According to r2SCAN meta-GGA, SrScAu (P4/nmm) has an interband ε<sub>2</sub> at 3 eV of 6.3 and an interband ε<sub>2</sub> at 5 eV of 5.9.
According to r2SCAN+rVV10, ZrTeSe (P3m1) has an interband ε<sub>2</sub> at 0.5 eV of 0.04, an interband ε<sub>2</sub> at 0.75 eV of 4.6, an interband ε<sub>2</sub> at 1 eV of 8.0, an interband ε<sub>2</sub> at 1.25 eV of 13, an interband ε<sub>2</sub> at 1.5 eV of 25 and an interband ε<sub>2</sub> at 2 eV of 10.
According to r2SCAN meta-GGA, Ca<sub>4</sub>IrZn (C2/c) has an interband ε<sub>2</sub> at 0.5 eV of 77, an interband ε<sub>2</sub> at 0.75 eV of 49, an interband ε<sub>2</sub> at 1 eV of 36, an interband ε<sub>2</sub> at 1.25 eV of 25, an interband ε<sub>2</sub> at 1.5 eV of 17 and an interband ε<sub>2</sub> at 2 eV of 10.
According to r2SCAN meta-GGA, Li<sub>15</sub>Si<sub>4</sub> (I-43d) has an interband ε<sub>2</sub> at 3 eV of 9.6 and an interband ε<sub>2</sub> at 5 eV of 5.8.
According to r2SCAN meta-GGA, MoPd9Zn2 (P4/mmm) has an interband ε<sub>2</sub> at 0.5 eV of 92, an interband ε<sub>2</sub> at 0.75 eV of 69, an interband ε<sub>2</sub> at 1 eV of 56, an interband ε<sub>2</sub> at 1.25 eV of 45, an interband ε<sub>2</sub> at 1.5 eV of 51 and an interband ε<sub>2</sub> at 2 eV of 27.
According to r2SCAN meta-GGA, Ti<sub>2</sub>AgSn (P4/mmm) has an interband ε<sub>2</sub> at 0.5 eV of 24, an interband ε<sub>2</sub> at 0.75 eV of 28, an interband ε<sub>2</sub> at 1 eV of 34, an interband ε<sub>2</sub> at 1.25 eV of 31, an interband ε<sub>2</sub> at 1.5 eV of 24 and an interband ε<sub>2</sub> at 2 eV of 18.
At the r2SCAN meta-GGA level, NbCrMnGa (F-43m) shows an interband ε<sub>2</sub> at 3 eV of 28 and an interband ε<sub>2</sub> at 5 eV of 11.
According to r2SCAN meta-GGA, Cr<sub>2</sub>Ni<sub>5</sub>Rh (Immm) has an interband ε<sub>2</sub> at 3 eV of 14 and an interband ε<sub>2</sub> at 5 eV of 6.7.
According to r2SCAN meta-GGA, ScMgTl<sub>2</sub> (P4/mmm) has an interband ε<sub>2</sub> at 3 eV of 12 and an interband ε<sub>2</sub> at 5 eV of 6.3.
At the r2SCAN meta-GGA level, Ti<sub>5</sub>MnIr<sub>4</sub> (P4/mmm) shows an interband ε<sub>2</sub> at 3 eV of 23 and an interband ε<sub>2</sub> at 5 eV of 15.
According to r2SCAN meta-GGA, Ba2Rh2In (C2/c) has an interband ε<sub>2</sub> at 0.5 eV of 37, an interband ε<sub>2</sub> at 0.75 eV of 29, an interband ε<sub>2</sub> at 1 eV of 24, an interband ε<sub>2</sub> at 1.25 eV of 23, an interband ε<sub>2</sub> at 1.5 eV of 20 and an interband ε<sub>2</sub> at 2 eV of 18.
According to r2SCAN meta-GGA, Ti<sub>2</sub>CrIr (P4/mmm) has an interband ε<sub>2</sub> at 0.5 eV of 28, an interband ε<sub>2</sub> at 0.75 eV of 25, an interband ε<sub>2</sub> at 1 eV of 28, an interband ε<sub>2</sub> at 1.25 eV of 29, an interband ε<sub>2</sub> at 1.5 eV of 31 and an interband ε<sub>2</sub> at 2 eV of 30.
According to r2SCAN meta-GGA, Sr2Au6InGa (C2/m) has an interband ε<sub>2</sub> at 3 eV of 4.8 and an interband ε<sub>2</sub> at 5 eV of 4.6.
At the r2SCAN+rVV10 level, NaGaGeTe<sub>3</sub> (Cmcm) shows an interband ε<sub>2</sub> at 3 eV of 18 and an interband ε<sub>2</sub> at 5 eV of 8.8.
At the r2SCAN meta-GGA level, Ag<sub>2</sub>Au<sub>7</sub>Ga<sub>2</sub> (Immm) shows an interband ε<sub>2</sub> at 0.5 eV of 138, an interband ε<sub>2</sub> at 0.75 eV of 74, an interband ε<sub>2</sub> at 1 eV of 50, an interband ε<sub>2</sub> at 1.25 eV of 35, an interband ε<sub>2</sub> at 1.5 eV of 23 and an interband ε<sub>2</sub> at 2 eV of 11.
According to r2SCAN meta-GGA, Ni<sub>2</sub>P (dinickel phosphide) (P-62m) has an interband ε<sub>2</sub> at 0.5 eV of 54, an interband ε<sub>2</sub> at 0.75 eV of 30, an interband ε<sub>2</sub> at 1 eV of 22, an interband ε<sub>2</sub> at 1.25 eV of 23, an interband ε<sub>2</sub> at 1.5 eV of 22 and an interband ε<sub>2</sub> at 2 eV of 17.